DFT results

DFT (r2SCAN) run on Mn4Al3Ga9 in P2/m (remark: doubtful: it includes the strain energy of another functional's geometry) finished: mixing enthalpy with respect to P42/mnm MnGa3 and P42/mnm MnAl3 = 22.50 meV atom⁻¹
DFT (r2SCAN) run on ordered MnAl2.5Ga0.5 in Pnnm (remark: doubtful: it includes the strain energy of another functional's geometry) finished: mixing enthalpy with respect to P42/mnm MnGa3 and P42/mnm MnAl3 = -9.616 meV atom⁻¹